Calculated properties

* HgAu<sub>3</sub>Pd<sub>4</sub> (Im-3m): PBE occupied Au d-band center -3.42 eV